- Si(100)-(2×1), with one H on each dimer atom, reaction Ru(cymene)(chd) → Ru(cymene)* + chd (Ru(cymene)(chd) = (1,3-cyclohexadiene)(p-cymene)ruthenium), 1.18 nm² cell: rev-vdW-DF2//r2SCAN+rVV10 (remark: r2SCAN+rVV10 missed its lab check on barriers; a lower path may exist; crowded by its periodic images) activation energy Ea referenced to the adsorbed state 1.42 eV, ETS relative to the separated reactants 0.68 eV
- OH-functionalized amorphous SiO2 at 4.1 OH/nm², etch step (*O)2SiF2 + MeOH(g) → (*O)SiF2(OCH3) + *OH (MeOH breaking the Si-O back bond; once the site has reacted with 1 HF), fourfold-coordinated Si, initially 1.57/1.58 Å from its F neighbors and 1.59/1.61 Å from its O neighbors, 1.61 Å bond dissociates, 1.45 nm² simulation cell: HSE06-D3(BJ)//r2SCAN+rVV10 with a ωB97M-V cluster correction (remark: r2SCAN+rVV10 missed its lab check on barriers; a higher saddle may lie on the way; one patch of a glass that a learned potential made; one site of one small amorphous model; the surface is metastable, as it has a lower form) forward barrier from the adsorbed state 1.64 eV, TS energy relative to isolated reactants 0.80 eV, activation energy of the reverse reaction 1.17 eV
- Si0.5Ge0.5(100)-(2×1), with one Cl on each dimer atom, etch step (*Ge)(*GeCl)(*Si)SiCl + HCl(g) → (*Ge)(*Si)SiCl2 + *GeHCl (HCl breaking the Si-Ge dimer bond), 1.22 nm² cell: RPBE//r2SCAN+rVV10 (remark: r2SCAN+rVV10 missed its lab check on barriers; one random arrangement of the alloy) activation energy Ea, referenced to the adsorbed state 2.18 eV, transition state energy with respect to the separated reactants 2.23 eV, Ea,rev 1.43 eV, overall barrier height, max(Ej − Ei) for state j after state i 2.23 eV
- β-Si3N4(0001) with 6.0 NH2 and 6.0 NH per nm², reaction N-Si(SiCl3)Cl2* + NH3 → N-Si(SiCl3)Cl(NH2)* + HCl (co-reactant's ligand exchange; following N-H* + Si2Cl6 → N-Si(SiCl3)Cl2* + HCl; the grafted Si is bonded to one NH of the surface; SiCl3 = trichlorosilyl), 1.50 nm² cell: ωB97M-V//r2SCAN+rVV10 with a CCSD(T) cluster correction (remark: r2SCAN+rVV10 missed its lab check on barriers; the saddle may be that of another motion) Ea (relative to the adsorbed state) 0.57 eV, ETS relative to separated reactants 0.10 eV, Ea,rev (from an intermediate) 0.32 eV, energetic span δE, max(Ej − Ei) with state j after state i, desorption included 0.81 eV